Within TASK, an In vacancy in the interface region of Al$_2$O$_3$ on In-terminated InP(001) (1.2 Å from interface 1 toward the InP bulk, top cation-terminated (001) InP/Al$_2$O$_3$ boundary, bonds to 2 O + 2 P) (remark: one site in one model; shallow levels aren't counted; the defect moves or rebonds away from this site; includes a wider rearrangement of the stack; a charge may be bound only by the small cell) is found to have a stable charge state q at E$_F$ = E$_V$ (InP) of 3 e and a q(E$_F$ = E$_{CBM}$), InP of -3 e.
Within HISS, an O monovacancy near the interface of HfO$_2$-capped, In-terminated InP(001) (1.2 Å into the amorphous HfO2 from interface 1, the upper cation-terminated (001) face of InP against HfO2, at a site bonded to 2 Hf + 1 In) (remark: one site in one model; shallow levels aren't counted; a nearby site is lower; a lower state of another sort isn't counted; a lower structure may be missing) is found to have a stable charge state q at E$_F$ = E$_V$ (InP) of 2 e and a q(E$_F$ = E$_{CBM}$), InP of 0.00 e.